First-principles data

[TM] Pt₂Sn₂TiSe₁₀, atomically thin sheet: ionization potential = 5.7 eV
[PET-OMat-S (machine-learned potential)] TaRh3 [P63/mmc], (0001) surface, 8.8 Å film: surface energy = 2.1 J/m2
[PET-OMat-S (machine-learned potential)] Ga₃PdSc₂ [P6₃/mmc, hexagonal]: formation energy = -0.7 eV/atom
[PET-OMat-S (machine-learned potential)] Cu₂PtCo [I4/mmm, tetragonal]: lowest optical phonon at the zone centre (negative if imaginary) = 138.9 cm⁻¹
[HISS] Ni4AuIn [F-43m], Zn substituting for Au, 1 in 4 (remark: not the ground state; doubtful): density of states within about 0.4 eV of the Fermi level = 0.547 states/eV per atom
[BEEF-vdW] RhCo2Ni3Al6 [Amm2], neutral Al-on-Ni antisite (site 2 of 3), 24-atom cell: density of states within about 0.4 eV of the Fermi level = 0.431 states/eV per atom, spin polarisation near the Fermi level = 4.64 %, net spin moment of the cell = 1.213 μB, largest spin moment on one atom = 0.415 μB
[HSE06 hybrid DFT] In₅Hf₂Lu [Cmmm, orthorhombic]: density of states within about 0.4 eV of the Fermi level = 0.494 states/eV per atom, energy of mixing from Lu3In5 and Hf3In5 in the Cmmm structure = 70.02 meV/atom
[HSE06 hybrid DFT] InScCs₂O₄ [P2/m, monoclinic]: lattice constant a = 5.867 Å, lattice constant b = 3.366 Å, lattice constant c = 6.997 Å, density = 6.134 g/cm³, mean distance to the nearest neighbour = 2.403 Å, mean distance from Cs to its 6 nearest neighbours = 3.003 Å
[r2SCAN meta-GGA] Y8RuCu2 [C2/m], (100) surface, 8.1 Å film: density of states within about 0.2 eV of the Fermi level = 0.933 states/eV per atom
[r2SCAN meta-GGA] Al₃V₂ [C2/m, monoclinic], neutral Al vacancy defect (Va_Al) (12-fold site), cell size N_atoms = 30: mean outward shift of the defect site's first shell of neighbours = -0.024 Å, largest shift of a host atom = 0.196 Å
[r2SCAN meta-GGA] Ru₃Ta [P6₃/mmc, hexagonal]: density of states within about 0.4 eV of the Fermi level = 1.116 states/eV per atom
[MEAM (force field)] Cu₄Ag₅(101̄0) [P31m, trigonal], thickness t = 16.5 Å: surface energy = 0.9 J/m2
[r²SCAN+rVV10] B20 NiSi [P2₁3, cubic], substitutional Ag impurity at the Si site (AgSi), substituted fraction x = 1/16: density of states within about 0.4 eV of the Fermi level = 0.292 states/eV per atom
[HSEsol] Sc2CuS [Cmcm], (001) surface, 11.2 Å film: theoretical band gap = 0.0 eV
[DFT (PBEsol)] InPt₆Co [Pmmm, orthorhombic]: lattice constant a = 3.911 Å, lattice constant b = 3.913 Å, lattice constant c = 7.855 Å
[DFT (PBEsol)] Co₃MnMgO₈ [C2, monoclinic], neutral Mn interstitial (Mnᵢ), cell size N_atoms = 26: largest shift of a host atom = 2.022 Å